Simulation summary

FeB (Pnma), (001) surface, 4.0 Å film by PBE -> magnetic moment 0.98 μB per atom